[ωB97M-V/SMD//B3LYP-D4] intermediate along the aqueous pathway breaking the Si–N bond of the Si3N4 model cluster Si(OH)₃-NHSiH₃ with HF, 2 further explicit waters, etchant at 1 mol/L, associative path; at this point: adduct: Si-N Wiberg bond order (bond to the leaving group) = 0.42, intrinsic atomic orbital charge on the central Si = 1.90 e, intrinsic atomic orbital charge on the leaving N = -0.95 e, Si-F Wiberg bond order (new bond) = 0.52